Formula	Space group	System	Functional	Remark	γ_surf [J/m^2]
(411)-oriented Au3 Bi4 Sm3 surface	I-43d	-	r2SCAN	may be polar	0.87
(111)-oriented F11 I2 Sb2 surface	C2	-	r²SCAN+rVV10	-	0.15
(20-1)-oriented Ag1 Ir1 Nd2 surface	P2₁/m	-	PBEsol	-	0.97
(100)-oriented Ag2 S3 Si1 surface	P2₁/c	-	r2SCAN	perhaps lowered by a distortion	0.30
(11-20)-oriented Mn6 Si6 Tm1 surface	P6/mmm	-	r2SCAN	-	1.90
scandium orthoaluminate (ScAlO₃)	R3c	(01-12) face	r2SCAN	-	1.64
PrRh6Ge4	P-6m2	(11-21) surface	r2SCAN	-	1.75
(109)-oriented Fe4 Ni5 surface	I4/mmm	-	r2SCAN	-	2.32
(001)-oriented C2 Ga1 Zr4 surface	Cmcm	-	r2SCAN	-	1.96
(114)-oriented Ge2 Mn3 Ni7 surface	I4/mmm	-	r2SCAN	-	1.79
(110)-oriented Ca2 Ge1 Pt2 surface	C2/c	-	r2SCAN	-	1.00
Hf2CuSi2	P4/mbm	(211) surface	r2SCAN	-	1.76
(201)-oriented Hf1 N4 Ti3 surface	Cmmm	-	PBEsol	-	1.51
hafnium zirconate (HfZrO₄)	P-1	(11-1) face	r2SCAN	-	1.41
(010)-oriented Sn2 Y1 surface	Cmmm	-	r2SCAN	-	0.33
(211)-oriented Au1 Mn1 surface	P4/mmm	-	r2SCAN	-	1.32